BiSbTe3, atomically thin sheet
functional: DFT-PBE
ionization potential: 5.20 eV

LaSO (#64), -0.75% uniaxial strain along [100]
functional: DFT-PBEsol
remark: doubtful
hole mass (harmonic mean over directions): 0.912 m_e

HfMo5CN5 (#156), -2.25% biaxial strain in the (0001) plane
functional: PET-MAD-S 1.6 (machine-learned potential)
volume: 10.1 Å³ per atom

alpha-TeO2, +3% biaxial strain in the (100) plane, other dimensions held
functional: DFT-PBEsol
remark: doubtful
hole mass (harmonic mean over directions): 3.836 m_e

NiAs-type MnSe (#194), +3% biaxial strain in the (0001) plane, other dimensions held
functional: DFT-r2SCAN
largest spin moment on one atom: 4.342 μB

ZrTaNb2N4 (#156)
functional: DFT-r2SCAN
density: 9.555 g/cm³
mean distance to the nearest neighbour: 2.230 Å
lattice constant a: 2.985 Å
lattice constant c: 11.57 Å
mean distance from the Zr site to its 6 nearest neighbours: 2.313 Å

SnGeO2 (#129), +4.5% biaxial strain in the (001) plane, other dimensions held
functional: r2SCAN+rVV10
energy relative to the unstrained cell: 39.29 meV/atom
mean in-plane stress, positive in tension: 8.489 GPa

Fe2CoNi (#225), at 6 GPa
functional: DFT-PBEsol
net moment: 1.94 μB per atom

PbSnGeTe4, atomically thin sheet, -0.8% biaxial strain in its plane
functional: PW91
remark: doubtful
work function: 5.14 eV

Si3C5, sheet
functional: DFT (LDA)
remark: doubtful
ionization potential: 5.15 eV

ZrMoSi4 (#67)
functional: PET-OMAD-S (machine-learned potential)
shear modulus (Hill average): 80.76 GPa
Young's modulus (Hill average): 206.0 GPa
Poisson's ratio (Hill average): 0.275
longitudinal speed of sound in a polycrystal: 6.806 km/s
transverse speed of sound in a polycrystal: 3.789 km/s
elastic Debye temperature: 512.4 K

HgPSe2 (#166)
functional: PET-OMat-S (machine-learned potential)
volume: 22.2 Å³ per atom